[LAK on r2SCAN geometries] non-crystalline InGaZnO4 formed by cooling at 3 kelvin per picosecond, O atom (neighbours Ga at 1.90 Å (which has 4 O), In at 2.20 Å (7 O), In at 2.21 Å (6 O), In at 2.57 Å (6 O); 3.27 Å from the defect) at an O vacancy (charge 0; the missing O was bonded to 2 Ga and 1 Zn; nearest metals Ga at 1.4 Å, Zn at 1.4 Å, Ga at 2.1 Å, Zn at 3.5 Å and Zn at 3.6 Å) (remark: such values missed their lab check; a learned potential made the glass): ¹⁷O QCC (C_Q) = 1.38 MHz, asymmetry η_Q of the quadrupole coupling tensor = 0.61